{"compound": "In4PAs3", "space_group": "Pmn21", "system": "(010) surface, 17.1 Å film", "method": "HISS", "calculated bandgap [eV]": 1.47}
{"compound": "ZrNbMo", "space_group": "Imma", "method": "vdW-DF2", "density of states N(E) averaged over approximately EF ± 0.4 eV [states/eV per atom]": 1.077}
{"compound": "B20 PtAl", "space_group": "P213", "system": "iridium atom occupying an aluminum lattice site, site fraction 1/32", "method": "DFT-r2SCAN", "density of states N(E) averaged over approximately EF ± 0.4 eV [states/eV per atom]": 0.255}
{"compound": "In6Sn7", "space_group": "R-3m", "system": "(10-11) surface, 10.9 Å film", "method": "DFT-PBEsol", "remark": "doubtful: the cells may differ in a second way, such as a distortion that only some of them made, so their differences needn't come from the stated change", "surface energy σ [J/m^2]": 0.35}